orthorhombic InGe2Te3 [Immm], -1.5% biaxial strain parallel to (001) by DFT-PBEsol -> density of states N(E) averaged over approximately EF ± 0.2 eV 0.311 states/eV per atom, strain energy Es 3.440 meV atom⁻¹, ⟨σ∥⟩ (tension positive) -1.473 GPa
monoclinic PtSnMoTe6 [Cm] by DFT (LDA) -> density of states N(E) averaged over approximately EF ± 0.2 eV 0.694 states/eV per atom
cubic GaNiW6 [Pm-3] by LAK -> density of states N(E) averaged over approximately EF ± 0.2 eV 0.516 states/eV per atom
cubic Ge2MnReO6 [Fm-3m] by r²SCAN-L (remark: doubtful) -> density of states N(E) averaged over approximately EF ± 0.2 eV 0.333 states/eV per atom, spin polarisation of the electronic states near the Fermi level -8.24 %, highest spin moment of any atom 2.716 μB
tetragonal Al4NiCoRu2 [P4/mmm] by OFR2 -> density of states N(E) averaged over approximately EF ± 0.2 eV 0.495 states/eV per atom
orthorhombic Ni2Cu2RhNb [Imm2] by DFT-r2SCAN -> density of states N(E) averaged over approximately EF ± 0.2 eV 0.664 states/eV per atom, arithmetic mean of the Voigt and Reuss shear moduli 101.5 GPa, E_VRH 264.8 GPa, Hill-averaged Poisson ratio 0.304, polycrystalline longitudinal sound velocity 6.037 km/s, polycrystalline transverse sound velocity 3.201 km/s
tetragonal HgNiPtTi [I-4m2] by DFT-PBEsol -> density of states N(E) averaged over approximately EF ± 0.2 eV 0.971 states/eV per atom, average Fermi velocity 1.505 10⁵ m/s
tetragonal Mn2LaGeSi [I4mm], +1% biaxial strain parallel to (001) by DFT-PBEsol -> density of states N(E) averaged over approximately EF ± 0.2 eV 0.636 states/eV per atom, spin polarisation of the electronic states near the Fermi level -15.97 %, highest spin moment of any atom 1.907 μB, magnetocrystalline anisotropy energy E_MCA (positive favors an easy axis) 0.387 meV atom⁻¹, magnetocrystalline anisotropy energy density (positive for an easy axis) 3.627 MJ/m³, element-resolved orbital moment for the most magnetic element 0.028 μB